DFT results

Calculations on an O atom (bonded to 3 In and 1 Ga; 3.10 Å from the defect) at an O vacancy with one H 2.5 Å away (charge -1; as H on metal; the missing O was bonded to 4 In; the metals nearest to the vacant site are In at 1.9 Å, In at 2.0 Å, In at 2.5 Å, In at 2.7 Å and Ga at 3.6 Å) in amorphous InGaZnO4 of low density (5.53 g/cm³) with LAK on r2SCAN geometries (remark: such values missed their lab check; a learned potential made the glass; metals trap two of the electrons, and in HSE06 such forms are almost never as stable as charge +1; includes a lasting rearrangement of the glass; the sign means little, as η is near 1) yield a quadrupole coupling C_Q of ¹⁷O of -1.91 MHz.
With DFT-r2SCAN, we obtain for an O atom (bonded to 3 In and 1 Ga at 1.91 to 2.38 Å) in In-Ga-O in the amorphous phase (In:Ga at. ratio 2:1) (quenched, defect-free, sample ID 5) (remark: such values missed their lab check; a learned potential made the glass) a quadrupole coupling C_Q of ¹⁷O of -2.22 MHz and a field-gradient asymmetry η of 0.72.
With LAK on r2SCAN geometries, we obtain for an O atom (bonded to 2 In and 2 Zn; 3.43 Å from the defect) at an O vacancy with one H 2.9 Å away (charge -1; as H on metal; the missing O was bonded to 2 Ga and 1 Zn; the metals nearest to the vacant site are In at 2.1 Å, In at 2.1 Å, Zn at 2.2 Å, Zn at 3.3 Å and Ga at 3.4 Å) in amorphous phase of In-Ga-Zn-O with 2:1:2 cation stoichiometry (remark: such values missed their lab check; a learned potential made the glass; it may ionize in a larger cell; metals trap two of the electrons, and in HSE06 such forms are almost never as stable as charge +1; includes a lasting rearrangement of the glass) a quadrupole coupling C_Q of ¹⁷O of -2.27 MHz.
Calculations on an O atom (bonded to 4 In at 2.10 to 2.28 Å) in amorphous In2O3 (defect-free, quenched sample 7) with DFT-r2SCAN (remark: such values missed their lab check; a learned potential made the glass) yield a quadrupole coupling C_Q of ¹⁷O of -1.72 MHz and a field-gradient asymmetry η of 0.21.
Calculations on an O atom (bonded to 3 In and 1 Ga; 3.48 Å from the defect) at interstitial H (charge -1; as a hydroxyl; nearest metals Ga at 2.4 Å, Zn at 2.5 Å, In at 2.6 Å, In at 2.8 Å and In at 2.9 Å) in amorphous phase of In-Ga-Zn-O with 3:1:1 cation stoichiometry with LAK on r2SCAN geometries (remark: such values missed their lab check; a learned potential made the glass; it may ionize in a larger cell; metals trap two of the electrons, and in HSE06 such forms are almost never as stable as charge +1; includes a lasting rearrangement of the glass; the sign means little, as η is near 1) yield a quadrupole coupling C_Q of ¹⁷O of -1.46 MHz.
With LAK on r2SCAN geometries, we obtain for an O atom (bonded to 3 In and 1 Zn; 3.68 Å from the defect) at interstitial H (charge -1; as a hydroxyl; nearest metals Zn at 2.4 Å, Zn at 2.4 Å, Zn at 2.5 Å, In at 2.5 Å and In at 3.1 Å) in In-Zn-O in the amorphous phase (In:Zn at. ratio 5:1) (remark: such values missed their lab check; a learned potential made the glass; metals trap two of the electrons, and in HSE06 such forms are almost never as stable as charge +1; includes a lasting rearrangement of the glass) a quadrupole coupling C_Q of ¹⁷O of -1.88 MHz.
Calculations on an O atom (bonded to 1 In, 2 Ga and 1 Zn; 2.41 Å from the defect) at an O vacancy with one H 2.1 Å away (charge -1; as H on metal; the missing O was bonded to 1 In and 2 Ga; the metals nearest to the vacant site are Ga at 1.6 Å, Ga at 1.6 Å, In at 2.3 Å, Ga at 3.5 Å and Ga at 3.8 Å) in amorphous phase of In-Ga-Zn-O with 2:3:1 cation stoichiometry with LAK on r2SCAN geometries (remark: such values missed their lab check; a learned potential made the glass; metals trap two of the electrons, and in HSE06 such forms are almost never as stable as charge +1; the sign means little, as η is near 1) yield a quadrupole coupling C_Q of ¹⁷O of 1.72 MHz.
With HSE06 on r2SCAN geometries, we obtain for an O atom (bonded to 2 In and 1 Zn; 2.80 Å from the defect) at interstitial H (charge -1; as H on metal; nearest metals Zn at 1.6 Å, Zn at 1.7 Å, In at 2.8 Å, Zn at 2.8 Å and Zn at 3.3 Å) in In-Zn-O in the amorphous phase (In:Zn at. ratio 1:2) (remark: such values missed their lab check; a learned potential made the glass; usually not the lowest form at this charge) a quadrupole coupling C_Q of ¹⁷O of 5.51 MHz.
Calculations on an O atom (bonded to 2 In and 2 Zn; 3.19 Å from the defect) at an O vacancy with one H 4.3 Å away (charge -1; as H on metal; the missing O was bonded to 2 In and 2 Zn; the metals nearest to the vacant site are In at 1.7 Å, Zn at 1.9 Å, Zn at 2.0 Å, Zn at 2.6 Å and Zn at 3.3 Å) in amorphous In-Ga-Zn oxide (In:Ga:Zn = 1:1:2) with HSE06 on r2SCAN geometries (remark: such values missed their lab check; a learned potential made the glass; it may ionize in a larger cell; metals trap two of the electrons, and in HSE06 such forms are almost never as stable as charge +1; includes a lasting rearrangement of the glass) yield a quadrupole coupling C_Q of ¹⁷O of -2.16 MHz.
With HSE06 on r2SCAN geometries, we obtain for an O atom (bonded to 2 Ga and 1 Zn; 2.75 Å from the defect) at an O vacancy holding two H (charge 0; as two H on metals; the missing O was bonded to 2 Ga and 1 Zn; nearest metals Ga at 1.8 Å, Ga at 2.1 Å, Zn at 2.1 Å, Ga at 3.5 Å and Zn at 3.7 Å) in Ga-Zn-O in the amorphous phase (Ga:Zn at. ratio 1:1) (remark: such values missed their lab check; a learned potential made the glass) a quadrupole coupling C_Q of ¹⁷O of 4.54 MHz.
Calculations on an O atom (bonded to 1 In and 2 Ga; to 3 Ga without the defect; 1.67 Å from the defect) at interstitial H (charge -1; as a hydroxyl; nearest metals In at 2.6 Å, In at 2.6 Å, Ga at 2.7 Å, Ga at 2.8 Å and Ga at 3.0 Å) in amorphous phase of In-Ga-Zn-O with 1:2:1 cation stoichiometry with DFT-r2SCAN (remark: such values missed their lab check; a learned potential made the glass; metals trap two of the electrons, and in HSE06 such forms are almost never as stable as charge +1; includes a lasting rearrangement of the glass) yield a quadrupole coupling C_Q of ¹⁷O of -2.72 MHz and a field-gradient asymmetry η of 0.67.
Calculations on an O atom (bonded to 2 In and 1 Ga; 3.32 Å from the defect) at interstitial H (charge -1; as a hydroxyl; nearest metals Ga at 2.5 Å, Ga at 2.5 Å, Ga at 2.6 Å, Ga at 2.6 Å and Ga at 2.9 Å) in amorphous In-Ga oxide (In:Ga = 1:5) with DFT-r2SCAN (remark: such values missed their lab check; a learned potential made the glass; metals trap two of the electrons, and in HSE06 such forms are almost never as stable as charge +1; includes a lasting rearrangement of the glass) yield a quadrupole coupling C_Q of ¹⁷O of 3.81 MHz and a field-gradient asymmetry η of 0.62.
Calculations on an O atom (bonded to 1 In and 2 Ga; 2.98 Å from the defect) at an O vacancy holding one H (charge +1; as H on metal; the missing O was bonded to 1 In, 1 Ga and 1 Zn; nearest metals Ga at 1.9 Å, In at 2.2 Å, Zn at 2.2 Å, Ga at 3.4 Å and Ga at 3.6 Å) in amorphous In-Ga-Zn oxide (In:Ga:Zn = 1:4:1) with HSE06 on r2SCAN geometries (remark: such values missed their lab check; a learned potential made the glass) yield a quadrupole coupling C_Q of ¹⁷O of 5.43 MHz.
Calculations on an O atom (bonded to 1 In and 2 Zn; to 3 In and 1 Zn without the defect; 1.86 Å from the defect) at an O vacancy (charge +2; the missing O was bonded to 3 In and 1 Zn; nearest metals Zn at 2.1 Å, In at 2.5 Å, In at 2.6 Å, In at 2.8 Å and Zn at 3.1 Å) in amorphous phase of In-Ga-Zn-O with 5:1:3 cation stoichiometry with HSE06 on r2SCAN geometries (remark: such values missed their lab check; a learned potential made the glass; includes a lasting rearrangement of the glass) yield a quadrupole coupling C_Q of ¹⁷O of 5.42 MHz.
With DFT-r2SCAN, we obtain for an O atom (bonded to 4 Zn at 1.92 to 2.17 Å) in In-Zn-O in the amorphous phase (In:Zn at. ratio 1:5) (quenched, defect-free, sample ID 4) (remark: such values missed their lab check; a learned potential made the glass) a quadrupole coupling C_Q of ¹⁷O of 1.03 MHz and a field-gradient asymmetry η of 0.41.
Calculations on an O atom (bonded to 2 Ga and 1 Zn at 1.83 to 2.12 Å) in Ga-Zn-O in the amorphous phase (Ga:Zn at. ratio 2:1) (quenched, defect-free, sample ID 6) with DFT-r2SCAN (remark: such values missed their lab check; a learned potential made the glass) yield a quadrupole coupling C_Q of ¹⁷O of 4.01 MHz and a field-gradient asymmetry η of 0.85.
With DFT-r2SCAN, we obtain for an O atom (neighbours Zn at 1.92 Å (which has 3 O), In at 2.21 Å (6 O), In at 2.22 Å (5 O), In at 2.48 Å (4 O); 2.47 Å from the defect) at an O vacancy holding one H (charge +1; as H on metal; the missing O was bonded to 1 In and 2 Zn; nearest metals Zn at 1.8 Å, In at 2.1 Å, Zn at 2.4 Å, Zn at 3.4 Å and Zn at 3.5 Å) in In-Zn-O in the amorphous phase (In:Zn at. ratio 1:1) (remark: such values missed their lab check; a learned potential made the glass; the structure isn't a minimum in HSE06) a quadrupole coupling C_Q of ¹⁷O of -3.07 MHz and a field-gradient asymmetry η of 0.32.
With HSE06 on r2SCAN geometries, we obtain for an O atom (bonded to 3 In; 3.72 Å from the defect) at an O vacancy (charge +2; the missing O was bonded to 2 In and 2 Ga; nearest metals Ga at 2.2 Å, Ga at 2.3 Å, In at 2.3 Å, In at 2.4 Å and Ga at 3.6 Å) in In-Ga-O in the amorphous phase (In:Ga at. ratio 3:1) (remark: such values missed their lab check; a learned potential made the glass) a quadrupole coupling C_Q of ¹⁷O of 5.99 MHz.
Calculations on an O atom (bonded to 4 In; 2.37 Å from the defect) at an O vacancy holding one H (charge +1; as H on metal; the missing O was bonded to 4 In and 1 Zn; nearest metals Zn at 2.1 Å, In at 2.3 Å, In at 2.3 Å, In at 2.5 Å and In at 2.7 Å) in In-Zn-O in the amorphous phase (In:Zn at. ratio 2:1) with HSE06 on r2SCAN geometries (remark: such values missed their lab check; a learned potential made the glass) yield a quadrupole coupling C_Q of ¹⁷O of 3.42 MHz.
Calculations on an O atom (bonded to 3 In and 1 Zn; 2.82 Å from the defect) at interstitial H (charge +1; as a hydroxyl; nearest metals Ga at 2.5 Å, In at 2.6 Å, In at 2.8 Å, In at 3.1 Å and In at 3.3 Å) in amorphous In-Ga-Zn oxide (In:Ga:Zn = 3:2:1) with HSE06 on r2SCAN geometries (remark: such values missed their lab check; a learned potential made the glass) yield a quadrupole coupling C_Q of ¹⁷O of -2.67 MHz.
Calculations on an O atom (bonded to 1 In and 2 Ga; to 1 In and 3 Ga without the defect; 2.12 Å from the defect) at an O vacancy (charge +2; the missing O was bonded to 2 In and 1 Ga; nearest metals In at 1.9 Å, In at 2.3 Å, Ga at 2.6 Å, Ga at 3.1 Å and In at 3.2 Å) in In-Ga-O in the amorphous phase (In:Ga at. ratio 1:1) with HSE06 on r2SCAN geometries (remark: such values missed their lab check; a learned potential made the glass) yield a quadrupole coupling C_Q of ¹⁷O of 5.45 MHz.
Calculations on an O atom (bonded to 3 In; 3.72 Å from the defect) at an O vacancy holding two H (charge 0; as two H on metals; the missing O was bonded to 3 In and 1 Zn; nearest metals In at 2.0 Å, In at 2.1 Å, Zn at 2.5 Å, In at 2.6 Å and Zn at 3.2 Å) in amorphous phase of In-Ga-Zn-O with 2:1:3 cation stoichiometry with HSE06 on r2SCAN geometries (remark: such values missed their lab check; a learned potential made the glass) yield a quadrupole coupling C_Q of ¹⁷O of 5.76 MHz.
Calculations on an O atom (bonded to 3 In; 3.87 Å from the defect) at interstitial H (charge +1; as a hydroxyl; nearest metals In at 2.7 Å, In at 2.7 Å, In at 2.9 Å, Zn at 3.1 Å and In at 3.1 Å) in amorphous In-Ga-Zn oxide (In:Ga:Zn = 10:1:1) with HSE06 on r2SCAN geometries (remark: such values missed their lab check; a learned potential made the glass) yield a quadrupole coupling C_Q of ¹⁷O of 5.41 MHz.
With HSE06 on r2SCAN geometries, we obtain for an O atom (bonded to 2 Ga and 1 Zn; 2.41 Å from the defect) at an O vacancy (charge +2; the missing O was bonded to 1 In, 1 Ga and 2 Zn; nearest metals Zn at 2.1 Å, Zn at 2.3 Å, Ga at 2.3 Å, In at 2.6 Å and Ga at 2.9 Å) in amorphous In-Ga-Zn oxide (In:Ga:Zn = 1:1:4) (remark: such values missed their lab check; a learned potential made the glass) a quadrupole coupling C_Q of ¹⁷O of 4.79 MHz.